Crystal, Symmetry, Case, Functional, Remark, Result
Hg2CdTe3, Cc, interstitial Cl, r2SCAN+rVV10, with the framework broken, binding energy of one added Cl atom -0.31 eV
CdZnTe2, P-4m2, Cl at an interstitial site (Cl_i), r2SCAN+rVV10, with the framework broken, binding energy of one added Cl atom -0.29 eV
monoclinic Dy2O3, C2/m, Cl at an interstitial site (Cl_i), r2SCAN meta-GGA, with the framework broken, binding energy of one added Cl atom -2.88 eV
Sc3GaN, Pm-3m, Cl at an interstitial site (Cl_i), DFT (PBEsol), -, binding energy of one added Cl atom -0.84 eV; volume that one added Cl atom takes up 16.2 Å³; change of the cell's net moment with one Cl atom added 0.00 μB
Nb2V2C3, C2/m, interstitial Cl, r2SCAN meta-GGA, -, binding energy of one added Cl atom -2.29 eV; volume that one added Cl atom takes up 16.1 Å³; change of the cell's net moment with one Cl atom added 0.00 μB
alpha-SrSiO3, C2/c, interstitial Cl, r2SCAN meta-GGA, -, binding energy of one added Cl atom -1.28 eV; volume that one added Cl atom takes up 12.4 Å³; change of the cell's net moment with one Cl atom added 1 μB
TiV3C, Pnma, Cl at an interstitial site (Cl_i), r2SCAN meta-GGA, -, binding energy of one added Cl atom 0.10 eV; volume that one added Cl atom takes up 15.1 Å³; change of the cell's net moment with one Cl atom added 0.00 μB
Hf5Si4, P41212, Cl at an interstitial site (Cl_i), r2SCAN meta-GGA, -, binding energy of one added Cl atom -1.50 eV; volume that one added Cl atom takes up 20.8 Å³; change of the cell's net moment with one Cl atom added 0.00 μB